Simulation summary

C (Fd-3m) (-1.5% equibiaxial strain in (001)) was studied in DFT (r2SCAN), where its hole mass (harmonic mean over directions) equals 0.316 m_e, its energy relative to the unstrained cell equals 9.843 meV/atom and its mean in-plane stress, positive in tension equals -19.15 GPa. In the lab, unstrained C (diamond, Fd-3m) shows a hole mass of 1.1 m_e (300 K).
Within DFT-PBE, GeWO5 (I4mm) (at p = 4 GPa) (remark: doubtful) is found to have a mean electron effective mass of 1.11 m_e.
Within DFT-PBE, Ti2SrBaO6 (P4/mmm) (+1.5% [001] uniaxial strain) (remark: doubtful) is found to have a hole mass (harmonic mean over directions) of 1.181 m_e.
Ga4FeMnO8 (F-43m) was studied in DFT (r2SCAN) (remark: not the ground state), where its net magnetic moment equals 0.65 μB/atom.
TiSiC2 (P3m1) (+4.5% strain along [1-100], no Poisson relaxation) was studied in PET-OMAD-S (machine-learned potential), where its energy relative to the unstrained cell equals 22.23 meV/atom and its uniaxial stress, positive in tension equals 13.23 GPa.
LaIr2 (Fd-3m) was studied in DFT-PBE, where its formation energy equals -0.72 eV/atom.
Within DFT-PBE, TiTa2C3 (Immm) (-1.5% equibiaxial strain in (010), other strain components zero) is found to have a mean distance to the nearest neighbour of 2.170 Å, a shortest distance from Ti to its first shell of neighbours of 2.163 Å and a longest distance from Ti to its first shell of neighbours of 2.218 Å.
Within MACE-MPA-0 (machine-learned potential), ordered Hf0.5Zr0.5O2 (Pc) (+2.4% [010] uniaxial strain) is found to have a volume of 11.7 Å³/atom.